When CdTi₄C₂As (space group P6̄m2, no. 187) is calculated with DFT (PBEsol), the DOS near EF (about ±0.2 eV) is 0.666 states/eV per atom. We ran r2SCAN meta-GGA on Cd₃Mg₂Ba (space group P4/mmm, no. 123) and found that its ρ_calc is 5.647 g/cm3, its average nearest-neighbour interatomic distance is 3.130 angstrom, its cell parameter a is 3.659 angstrom, its length of lattice vector c is 11.49 angstrom and its mean first-shell distance ⟨R⟩ for the Cd site is 3.082 angstrom.